Calculated properties

Zn4ZrLa3 (space group P4/mmm, No. 123) was studied in DFT (r2SCAN), where its mean La Bader volume equals 25.2 Å3, its mean Zr Bader volume equals 18.4 Å3 and its mean Zn Bader volume equals 24.7 Å3. SrPdPtGa2 (space group P4/nmm) was studied in DFT (r2SCAN), where its mean Sr Bader volume equals 18.1 Å3, its mean Pd Bader volume equals 24.5 Å3, its mean Pt Bader volume equals 23.9 Å3 and its mean Ga Bader volume equals 16.4 Å3. KCd2AtO6 (space group R3) was studied in DFT (r2SCAN), where its mean K Bader volume equals 17.6 Å3, its mean Cd Bader volume equals 15.8 Å3, its mean At Bader volume equals 11.7 Å3 and its mean O Bader volume equals 15.1 Å3. Within r2SCAN+rVV10, La4SiPBr2 (space group P2/m, No. 10) is found to have a mean La Bader volume of 24.9 Å3, a mean Si Bader volume of 34.7 Å3, a mean P Bader volume of 31.9 Å3 and a mean Br Bader volume of 34.3 Å3. Ga2IrHf2 (space group P4/mnc, No. 128) was studied in DFT (r2SCAN), where its mean Hf Bader volume equals 14.3 Å3, its mean Ir Bader volume equals 23.9 Å3 and its mean Ga Bader volume equals 16.5 Å3. CaLaNi4Ge4 (space group P4/mmm) was studied in DFT (r2SCAN), where its mean Ca Bader volume equals 13.3 Å3, its mean La Bader volume equals 20.8 Å3, its mean Ni Bader volume equals 14.5 Å3 and its mean Ge Bader volume equals 19.2 Å3. Within r2SCAN+U, PdNi6O8 (space group Fm-3m, No. 225) is found to have a mean Ni Bader volume of 8.6 Å3, a mean Pd Bader volume of 9.9 Å3 and a mean O Bader volume of 10.8 Å3. Within DFT (r2SCAN), In3Ag8La (space group P3m1, No. 156) is found to have a mean La Bader volume of 22.2 Å3, a mean Ag Bader volume of 19.4 Å3 and a mean In Bader volume of 23.5 Å3. Within DFT (r2SCAN), AuPdCa3 (space group P2_1/c, No. 14) is found to have a mean Ca Bader volume of 16.5 Å3, a mean Pd Bader volume of 41.3 Å3 and a mean Au Bader volume of 46.0 Å3. Within DFT (r2SCAN), Ga2Pt9Ti (space group P4/mmm, No. 123) is found to have a mean Ti Bader volume of 8.6 Å3, a mean Pt Bader volume of 16.7 Å3 and a mean Ga Bader volume of 10.4 Å3. Ga3Mo2Zr4C3 (space group C2/c, No. 15) was studied in DFT (r2SCAN), where its mean Zr Bader volume equals 13.5 Å3, its mean Mo Bader volume equals 15.1 Å3, its mean Ga Bader volume equals 20.8 Å3 and its mean C Bader volume equals 12.2 Å3. Within DFT (r2SCAN), ZnGeS3O12 (space group R3c, No. 161) is found to have a mean Zn Bader volume of 8.9 Å3, a mean Ge Bader volume of 5.8 Å3, a mean S Bader volume of 3.4 Å3 and a mean O Bader volume of 14.7 Å3. La2CuIn (space group Fm-3m) was studied in DFT (r2SCAN), where its mean La Bader volume equals 25.7 Å3, its mean Cu Bader volume equals 26.4 Å3 and its mean In Bader volume equals 35.7 Å3. GaLa3I3 (space group I4_132, No. 214) was studied in r2SCAN+rVV10, where its mean La Bader volume equals 25.9 Å3, its mean Ga Bader volume equals 37.7 Å3 and its mean I Bader volume equals 46.9 Å3. Within DFT (r2SCAN), Au2InSn (space group Pm) is found to have a mean Au Bader volume of 23.8 Å3, a mean In Bader volume of 19.0 Å3 and a mean Sn Bader volume of 20.5 Å3. Within DFT (r2SCAN), NbNp2Na3N6 (space group P-1, No. 2) is found to have a mean Na Bader volume of 8.6 Å3, a mean Np Bader volume of 16.1 Å3, a mean Nb Bader volume of 10.8 Å3 and a mean N Bader volume of 16.1 Å3.